DFT results

At the DFT-r2SCAN level, C at the (11-22)[1-100] symmetric tilt grain boundary of hcp Ru (solute concentration at the boundary of 1 atom/0.95 nm²) (remark: this method missed its lab check) shows an E_seg,min (from a bulk Ru interstitial site, negative if bound) of -0.87 eV.